Computed values

NbVW2 (P2/m), ordering with P2/m symmetry, 75% of pairs unlike by SevenNet-l3i5 (machine-learned potential) => total energy with respect to the P2/m configuration with 50% unlike-atom pairs -6.638 meV atom⁻¹